First-principles data

Calculations on La6AgIn (P-6m2) (on the lattice of Eu6AgIn) with r²SCAN yield a DOS within ~0.2 eV of E<sub>F</sub> of 1.314 states/eV per atom.
Calculations on tetragonal CuCa<sub>2</sub>O<sub>2</sub>Cl<sub>2</sub> (I4/mmm, No. 139) (+2% biaxial strain in the (001) plane) with MS2 yield a DOS within ~0.2 eV of E<sub>F</sub> of 0.122 states/eV per atom.
With PBEsol, we obtain for monoclinic Ru-Co compound RuCo (Pm, No. 6) (+1.5% biaxial strain in the (001) plane) a DOS within ~0.2 eV of E<sub>F</sub> of 1.386 states/eV per atom, a near-E<sub>F</sub> spin polarization of -10.60 %, a largest local magnetic moment (spin contribution) of 1.515 μB, a ΔE vs. the undeformed cell of 10.32 meV atom⁻¹ and a ⟨σ<sub>∥</sub>⟩ (tension positive) of 8.807 GPa.
Calculations on B2NSb (Cmm2) with PBE+D3(BJ) yield a DOS within ~0.2 eV of E<sub>F</sub> of 0.227 states/eV per atom and an average Fermi velocity of 6.479 10⁵ m/s.